Y5Se5S2 [C2/m] by r2SCAN+rVV10 → density 5.05 g/cm³, energy above competing phases 0 meV/atom, cohesive energy 5.70 eV/atom, states at Fermi level 0.13 per eV per atom
CdZn3Se4 [P-43m] by r2SCAN meta-GGA → electronic permittivity 6.44
Fe5Ga2Si [P4/mmm] by r2SCAN meta-GGA → formation energy -0.03 eV/atom
La2Cu2Ga [Immm] by phonons alone in PBEsol, at 300 K → mean free path of electrons at 300 K 1.2 nm
CsTbSe4 [P4/nbm] by r2SCAN meta-GGA → formation energy -1.37 eV/atom
FeGa2O4 [Imma] by r2SCAN+U → free path beyond which half of the heat is carried at 300 K by the Boltzmann equation in r2SCAN+U 122.7 nm, share of the heat-carrying phonons' scattering that is by four-phonon collisions at 300 K by the Boltzmann equation in r2SCAN+U 3.6 %
Sr2ThO4 (111) surface [Pbam] by r2SCAN meta-GGA → surface energy 0.96 J/m2
CdSiAsP [Cc], carriers: holes by HSE06 hybrid DFT → hole mass in HSE06 without spin-orbit coupling, in the lightest direction 0.17 mₑ, hole mass in HSE06 without spin-orbit coupling, in the heaviest direction 0.77 mₑ, assured density-of-states mass of the holes in HSE06 without spin-orbit coupling 0.37 mₑ, complexity factor of the holes in HSE06 without spin-orbit coupling 1.2, assured complexity factor of the holes in HSE06 without spin-orbit coupling 1.2, least vertical distance from the holes' band to the next, near its edge, in HSE06 without spin-orbit coupling 0.25 eV
AsSe2 [C2] by HSE06+D3 → mean lattice thermal conductivity with one isotope of each element at 300 K by the Boltzmann equation in HSE06 1.67 W/(m K)
CrTi2O6 [C2/m] by r2SCAN+U → net magnetic moment 0.22 μB/atom
SrErAl3SiO3N4 [P6_3mc] by r2SCANh (remark: 4f levels left out) → computed least direct gap 3.65 eV, computed band gap with spin-orbit coupling 3.65 eV
Ag2CdSiSeS3 [Pc] by r2SCAN+rVV10 with the gap of HSE06, with independent particles → highest principal refractive index at 1550 nm 2.46
Ba5Nb2O9(O2) [C2/c], (11-1) slab by r2SCAN+rVV10 → surface energy 1.01 J/m2
LiNbO3-type ZnTiO3 [R3c] by r2SCAN+rVV10 → density 5.27 g/cm³, energy above competing phases 25 meV/atom, cohesive energy 5.71 eV/atom; vs measured: ZnTiO3 (R-3): density 5.12 g/cm³ (298 K)
Zn2GeO4 [R-3], temperature: 300, mass of: Ge, mass: 220.0 by Boltzmann equation in the hybrid HSE06, with Ge's mass set to 220 → mean lattice thermal conductivity at 300 K by the Boltzmann equation in HSE06, with one element's mass changed 6.13 W/(m K), lattice thermal conductivity in its best direction at 300 K by the Boltzmann equation in HSE06, with one element's mass changed 8.87 W/(m K), lattice thermal conductivity in its worst direction at 300 K by the Boltzmann equation in HSE06, with one element's mass changed 4.76 W/(m K), ratio of the best direction's lattice thermal conductivity to the worst's at 300 K by the Boltzmann equation in HSE06, with one element's mass changed 1.86, mean lattice thermal conductivity with one isotope of each element at 300 K by the Boltzmann equation in HSE06, with one element's mass changed 6.29 W/(m K), mean width of the phonons, as a share of their frequency, at 300 K by the Boltzmann equation in HSE06, with one element's mass changed 1.20 %
Ho5SiS5 [Cm], (11-1) surface by r2SCAN meta-GGA → surface energy 0.94 J/m2
BaMg2S3 (103) surface [Immm] by r2SCAN meta-GGA → surface energy 0.63 J/m2
Zr6ZnBi2 [P-62m] by r2SCAN meta-GGA → formation energy -0.41 eV/atom
Sr3WO6 [P21/c] by Boltzmann equation in r2SCAN → share of the lattice thermal conductivity that is tunnelling between modes at 300 K by the Boltzmann equation in r2SCAN 27.77 %, ratio of the best direction's lattice thermal conductivity to the worst's at 300 K by the Boltzmann equation in r2SCAN 1.17, lattice thermal conductivity in its worst direction at 300 K by the Boltzmann equation in r2SCAN 1.60 W/(m K), mean width of the phonons, as a share of their frequency, in r2SCAN at 300 K 5.1 %, mean lattice thermal conductivity in r2SCAN at 300 K 1.69 W/(m K)
Rb2SnAs2 [Ibam] by evGW0 → computed band gap 2.07 eV
Ba3Sn4Bi [I4/mcm] by Meep, on r2SCAN+rVV10 → contrast of the mask's dense lines 93.7 %, mask's difference in best focus between two pitches 15.0 nm
Mg4In2N [I4_1/amd], temperature: 300 by PET-OMAD, anharmonic (SCPH), on a structure that the potential relaxed and DFT didn't → lowest static frequency in the superlattice at 300 K by SCPH in a learned potential 37 cm⁻¹, static frequency of the softest mode that doubles the cell at 300 K by SCPH in a learned potential 37 cm⁻¹, anharmonicity σ, with zero-point motion, at 300 K by SCPH in a learned potential 0.26, vibrational free energy at 300 K by SCPH in a learned potential -9.4 meV per atom, temperature from which it is stable by SCPH in a learned potential 0.0 K, anharmonicity σ, without zero-point motion, at 300 K by SCPH in a learned potential 0.25
2H-CuAlO2 (10-10) surface [P6_3/mmc] by r2SCAN+U → surface energy 1.15 J/m2
Rb2Cr2O7 [C2/c], (110) surface, no spin by r2SCAN meta-GGA → surface energy 0.21 J/m2